Compound, System, Theory, Remark, Binding energy Eb of the silicon 2p3/2 level with respect to the vacuum level of the surface without adsorbates (calibrated to one measured line) [eV], Si 2p3/2 CLS relative to the substrate component [eV], ΔBE_initial(Si 2p3/2) vs. substrate peak [eV], Final-state (screening) contribution to the Si 2p3/2 binding energy shift from the substrate line [eV]
"Si(100)-p(2×2) (clean, buckled dimers)", "surface Si atom (bonded to 3 Si, and to O of the adsorbate; 0.4 Å below the adsorbate-free surface's top heavy atom) beside intact adsorbed acetylacetone (enol), adsorbed at a surface density of 0.85 × 10¹⁴ per cm²", r²SCAN ΔSCF on r²SCAN+rVV10 geometries, "at best metastable, as a reacted form is lower", 104.94, 0.70, 0.38, 0.32
"SiO2(101) (α-cristobalite, single SiOH: 4.9 nm⁻²)", "Si atom (in a molecule with no bond to the surface; bonded to N and 3 C) of intact adsorbed SiMe3(NMe2), adsorbed at a surface density of 0.61 × 10¹⁴ per cm²", r²SCAN ΔSCF on r²SCAN+rVV10 geometries, "its lab check passed, but had no case like this", 106.12, -2.52, -2.06, -0.46